{"compound": "bare Cu(110)", "system": "ordered monolayer of the phosphonic acid C4H11O3P (R-PO(OH)2 → RPO3H* + ½ H2, R = butyl), 4.46 molecules per nm², 2 per cell", "method": "rev-vdW-DF2", "remark": "this kind of calculation missed its lab check", "monolayer thickness (top atom of the uncoated surface to top atom of the molecules, excluding H) [Å]": 6.8}
{"compound": "c-In2O3", "system": "N_i center, q = +3", "method": "PBEsol (partly with r2SCAN force constants) + T-matrix", "remark": "not checked against measurements; the defect's scattering is probably a little low; a charged defect's resonance can depend on the cell's size; rough, as an atom is too loosely held to be harmonic", "lowest resonant phonon-scattering frequency, sharp or broad, from the scattering phase shifts [THz]": 2.1}
{"compound": "reaction Al(N(CH3)2)3Cl* → Al(N(CH3)2)3* + Cl* on Al/Cu-terminated θ-CuAl2(101)", "method": "harmonic transition-state theory on RPBE//rev-vdW-DF2", "300 °C reverse rate constant per site at unit coverages, log10(k/s⁻¹)": 3.9}
{"compound": "HfSiO4", "space_group": "#141", "system": "Sc_Hf center, charge +1, spin 1, about C1 symmetry, nucleus: O with 1 Si at 1.71 Å, 1 Sc at 2.29 Å and 1 Hf at 2.40 Å, with the most spin", "method": "HSE06", "remark": "a lower, rearranged state exists", "¹⁷O A-tensor eigenvalue of smallest magnitude [MHz]": 35.6, "oxygen-17 hyperfine interaction tensor eigenvalue with the middle absolute value [MHz]": 36.8, "¹⁷O A-tensor eigenvalue of largest magnitude [MHz]": -143, "core-polarisation term of the isotropic ¹⁷O HFCC [MHz]": 50.6}
{"compound": "α-Al2O3", "space_group": "#167", "system": "Hf_Al-Si_Al, charge +1, spin 1/2, about C3 symmetry, nucleus: O with 4 Al at 1.86 to 1.98 Å, 4.95 Å from the atom with the most spin, mean of 3 alike", "method": "DD-PBE0 on HSE06 geometries", "remark": "this charge is never the stable one", "¹⁷O A_iso [MHz]": -2.92, "anisotropic ¹⁷O hyperfine coupling constant b (A∥ = a + 2b) [MHz]": -0.70, "¹⁷O CQ [MHz]": 2.95, "Voronoi spin population of the atom [electrons]": 0.004}
{"compound": "amorphous SiO2 with 4.1 OH per nm²", "system": "band of the Si-O stretch of OH bonded to Si (mixed with the motion of the slab's own bonds; the higher in wavenumber of 2 such; 4 modes per cell) at the reacting site before the step O-H* + O-MoOCl3* → (O)2MoOCl2* + HCl (earlier: MoOCl4 binds at O-H and loses Cl as HCl), 1.5 nm² cell", "method": "r2SCAN+rVV10", "remark": "not checked against measurements; one small patch, and a learned potential made the glass", "out-of-plane IR intensity per cell [km/mol]": 490}
{"compound": "wurtzite AlN", "space_group": "P63mc", "system": "Si on Al's site next to Zn on Al's site, charge 0, atom: Si with 4 N at 1.73 to 1.79 Å, part of the defect", "method": "PBEsol ΔSCF on r2SCAN geometries", "remark": "such values missed their lab check; the frozen core may make Si's shifts 10 to 20% too large", "Si 2p binding energy minus that of silicon substituting for aluminum in charge state +1 [eV]": -0.62}
{"compound": "InGaZnO4", "space_group": "#10", "system": "N_O-Sn_Ga, ordered cation arrangement, at the O site with 2 Ga and 2 Zn nearest neighbours, mean distance 2.03 Å, net magnetization 1 μB in charge state +1 and 0 μB in charge state 0, metastable structure in charge state 0", "method": "HSE06 + one-dimensional multiphonon theory", "remark": "other routes probably dominate; depends on where the coupling is taken; such values missed their lab check badly, and real capture can be far faster", "direct multiphonon electron capture cross-section at 300 K, charge state +1 [cm²]": 4e-15, "direct multiphonon electron capture cross-section at 150 K, charge state +1 [cm²]": 4.4e-15, "direct multiphonon electron capture cross-section at 450 K, charge state +1 [cm²]": 3.9e-15, "direct multiphonon rate coefficient for electron capture at T = 300 K into the defect with initial charge q = +1 [cm³/s]": 9.4e-08, "activation energy of the electron capture cross-section near 300 K, charge state +1 [eV]": 0.00}
{"compound": "monoclinic ZrO2", "system": "Ge_Zr-Ge_Zr, charge state +1, total spin 1/2, approximate point group Ci (-1)", "method": "PBEsol on HSE06 geometries", "spin population summed over all Ge atoms [electrons]": -0.01, "spin population summed over all O atoms [electrons]": 1.01, "spin population summed over all Zr atoms [electrons]": 0.00}
{"compound": "reaction Ti(N(CH3)2)2Cl* → Ti(N(CH3)2)2* + Cl* on Si/Ti-terminated C54-TiSi2(131) (axes a < b < c)", "method": "optB88-vdW//rev-vdW-DF2", "remark": "this method puts whole depositions too far uphill", "reaction energy for separately adsorbed reactants and products [eV]": 0.06}
{"compound": "monoclinic HfO2", "space_group": "#14", "system": "N_O-Vac_O, at O sites with 4 Hf neighbors (average 2.20 Å) and 4 Hf neighbors (average 2.20 Å), spin moment 1 μB in the 0 charge state and 0 μB in the -1 charge state, with the 0 charge state in a metastable structure", "method": "HISS", "remark": "this method missed its lab check", "(0/-1) thermodynamic transition level above the valence band edge [eV]": 4.64, "(0/-1) thermodynamic transition level below the conduction band edge [eV]": 1.94}
{"compound": "H3O⁺-mediated Sn–O bond hydrolysis in Sn(OH)–OSnOH (SnO cluster model) in aqueous solution", "system": "microsolvated by 3 additional H2O, c(etchant) = 1 mol/L, bond hydrolysis", "method": "LC-ωPBE-D3(BJ)/SMD//B3LYP-D4", "remark": "this method missed its lab check; includes the metal's uptake of water; the metal may hold too few waters; forms with a further bridge, which can be much lower, were left out", "G(reactant complex) − G(separated reactants) at 25 °C [kJ/mol]": -108.2, "ΔG of the product complex vs. separated reactants (25 °C) [kJ/mol]": -95.3}